Simulation summary

formula & space group & system & functional & remark & result \\
\hline
hydroxylated α-cristobalite SiO$_{2}$(101) (single silanols, 4.9 OH/nm²) & - & C atom (in C3H9ClSbSeSi; bonded to 3 H and Si; one of 3 alike) of the adsorbed product of the step O-SbCl2* + Se(SiMe3)2 → O-SbCl(Se(SiMe3))* + SiMe3Cl (earlier: SbCl3 binds at O-H and loses Cl as HCl), coverage 0.61 per nm² & r2SCAN on r2SCAN+rVV10 geometries & the product may have lower forms & ground-state Bader charge of C -0.67 e; full span of initial-state C 1s XPS shifts within the set of like atoms (highest − lowest) 0.23 eV \\
the reaction SiI3N(CH3)2* → N(CH3)2* + SiI3* on Mo/Si-terminated tetragonal MoSi2(110) & - & - & harmonic transition-state theory on optB88-vdW//rev-vdW-DF2 & the same calculation in rev-vdW-DF2 missed its lab check on barriers & log10(k$_{1}$/s⁻¹), forward step, T = 200 °C 1.6; log10(k$_{1}$/s⁻¹), forward step, T = 300 °C 3.6; log10(k$_{1}$/s⁻¹), forward step, T = 400 °C 5.0; lg(k$_{rev}$/s⁻¹) at 300 °C, site-normalised, unit coverages 0.1; common logarithm of the reaction probability per molecule striking the surface from the gas at 300 °C 0.0 \\
BH$_{2}$(NiPr$_{2}$) → BH$_{2}$ + NiPr$_{2}$ (gas phase) & - & - & ωB97M-V//ωB97X-D3(BJ) & not checked against measurements & 0 K bond dissociation energy 5.63 eV \\
wurtzite (B4) ZnO with a bare (10$\bar{1}$0) surface & - & surface Zn atom (bonded to 3 O, and to I of the adsorbate; 0.1 Å below the adsorbate-free surface's top heavy atom; one of 2 alike) beside reacted SiH2I2 (split into H2ISi (on O and Zn) and I (on Zn)), coverage 0.75 per nm² & r2SCAN ΔSCF on r2SCAN+rVV10 geometries & its lab check passed, but had no case like this; other products may be lower & Zn 2p3/2 core-level shift with respect to the substrate line 0.75 eV; initial-state contribution to the Zn 2p3/2 core-level shift relative to the substrate peak 0.84 eV; core-hole screening contribution to the Zn 2p3/2 BE shift relative to the substrate signal -0.09 eV \\
m-HfO$_{2}$ & - & complex formed by S substituting for O and an O vacancy (SO–VO), charge -1, spin 1/2, on the O site with 3 Hf at a mean 2.08 Å and the O site with 3 Hf at a mean 2.08 Å, about C1 symmetry, nucleus: Hf with 7 O at 2.07 to 2.26 Å, 3.09 Å from the atom with the most spin & DD-PBE0 on HSE06 geometries & hardly checked against measurements for such a metal; this charge is never the stable one; the orbital term is left out, and may be large; the isotropic part lacks core polarization & ¹⁷⁷Hf isotropic hyperfine parameter a$_{iso}$ -15.6 MHz; ¹⁷⁷Hf dipolar HFC A$_{dip}$ (A∥ = A$_{iso}$ + 2A_dip) 6.60 MHz \\
gas-phase proton-transfer reaction AlF$_{3}$ + HBr → AlBrF$_{2}$ + HF & - & - & transition-state theory with Eckart tunneling on ωB97M-V//ωB97X-D3(BJ) & this method missed its lab check on rates; overstated, as the saddle lies below the reactants & log10 k at 100 °C (high-pressure limit, k in cm³ molecule⁻¹ s⁻¹) -12.5; log10 k at 200 °C (high-pressure limit, k in cm³ molecule⁻¹ s⁻¹) -11.8; log10 k at 300 °C (high-pressure limit, k in cm³ molecule⁻¹ s⁻¹) -11.5; log10 k at 400 °C (high-pressure limit, k in cm³ molecule⁻¹ s⁻¹) -11.5 \\
ScF3(100) at its fivefold site & - & top Sc atom (originally bonded to 5 F) carrying 2 NMe3, 1.62 nm² cell & r2SCAN+rVV10 & a state may be metastable; includes a rearrangement of the surface & Bader charge q of the scandium atom 2.16 e; Σq_Bader over the ligands 0.27 e; Δz of the Sc atom (positive outward) 2.04 Å; shortest bond distance from the Sc atom to the surface 2.03 Å; remaining surface coordination of the Sc atom, ligands excluded 3 \\
interfacial Ag at coincident Cu(111)/W(110) & - & one solute atom per 1.11 nm², matched at 10:8 surface cells, rotated by 5.3°, W strained by -0.3% and -2.3% & RPBE & not checked against measurements; an idealized interface, with no sites tried inside the W & segregation energy at the preferred site with respect to the substitutional position in bulk Cu (negative = exothermic) -0.17 eV \\
Si & - & complex formed by Au at a substitutional site and Te at a substitutional site (AuSi–TeSi), charge -1, atom: Au with 3 Si at 2.34 Å and 1 Te at 2.71 Å, part of the defect & PBEsol ΔSCF on r2SCAN geometries & such values missed their lab check, which had only other elements; the reference defect: the ground state's spin is unsure; one k-point can split like atoms by about 0.3 eV; the frozen core may make Au's shifts too large; less sure, as charge may have moved towards the hole & Au 4f core-level binding energy shift relative to substitutional Au on the Si site in charge state -1 -0.65 eV \\
oxygen at an interstitial site near the junction of monoclinic-phase HfO$_{2}$(001) and amorphous SiO$_{2}$ & - & 5.5 Å into the amorphous SiO2 from interface 1, bonded to 1 O at charge +2, bonded to 2 Si at charge -2 & TASK & one site in one model; one charge is only metastable; includes a wider rearrangement of the stack; not converged with the cell's size; its depth differs with its charge; the same calculation in HSE06 missed its lab check & defect level (-1/-2) measured from the valence band edge of monoclinic HfO$_{2}$ -0.36 eV \\
gaseous Al(GeH3)Cl2 & - & name: dichloro(germyl)aluminium & binary-encounter-Bethe (BEB) theory on G0W0 levels//ωB97X-D3(BJ) & not checked against measurements & total electron-impact ionization cross section at 12 eV 0.246 Å²; total electron-impact ionization cross section at 15 eV 2.35 Å²; total electron-impact ionization cross section at 20 eV 6.21 Å²; total electron-impact ionization cross section at 30 eV 11.0 Å²; total electron-impact ionization cross section at 50 eV 14.2 Å²; total electron-impact ionization cross section at 70 eV 14.3 Å² \\
reconstructed clean m-ZrO$_{2}$(001) surface & - & recoil ejection of O from the surface, kick along the outward normal to the O atom, which has 2 O-Zr bonds to the surface and is outermost, 1.07 nm² cell at 0 K, one trajectory after a recoil of 10.22 eV & r2SCAN molecular dynamics & - & spin moment inside the atomic spheres of the oxygen at 67.15 fs 1.36 μB; spin moment inside the atomic spheres of the oxygen at 84.96 fs 1.37 μB \\
AlN & P6$_{3}$mc & brittle cleavage parallel to the (10$\bar{1}$1) crystallographic plane, wurtzite structure, cut between atomic planes 0.39 Å apart, with Al outermost on both sides & r2SCAN & not checked against measurements & maximum traction under rigid separation 56.4 GPa; separation δ at maximum traction 0.6 Å \\
reaction SiF$_{3}$-OZr(OH)$_{3}$ + H2O assisted by H$_{3}$PO$_{4}$ (aqueous Si–O cleavage, Zr silicate cluster model) & - & 3 further explicit waters, etchant at 1 mol/L, an alternative to the lowest path found, associative path & LC-ωPBE-D3(BJ)/SMD//B3LYP-D4 & this method missed its lab check; the metal has fewer neighbors than in many solids, so may react far more easily than its film; the metal may hold too few waters; forms with a further bridge, which can be much lower, were left out & activation free energy at 25 °C (largest rise from the reactants or any earlier minimum) 53.5 kJ/mol \\
initially bare Mo(211), after adsorbing 8.3 Br per nm² & - & removal of one surface atom as MoBr5(g), 0.97 nm² cell & RPBE//r2SCAN+rVV10 & not checked against measurements; an upper bound; r2SCAN+rVV10's magnetism here may be an artefact & ΔE$_{rem}$ (minimum over sites found, any ligands supplied by the surface) 6.89 eV \\
N vacancy close to the SiO$_{2}$/GaN interface for the two polar orientations of GaN & - & 5.9 Å into the GaN from interface 2, the N face, (000-1), of GaN against SiO2, total charge +1, reaction: the N vacancy + H2 → 2 H on its cations & r2SCAN & one path at one site in one model; the H2 is bound to the site; only H's modes are counted; not checked against measurements & ZPE correction to E$_{a}$,fwd with ordinary hydrogen (protium) -0.081 eV; ZPE correction to the forward barrier (D) -0.057 eV; ΔZPE‡_rev (H) -0.024 eV; zero-point vibrational energy correction to the reverse activation barrier, deuterium isotope -0.017 eV; ΔZPE of reaction for H -0.056 eV; ΔE$_{ZPE}$ (reaction, D) -0.040 eV \\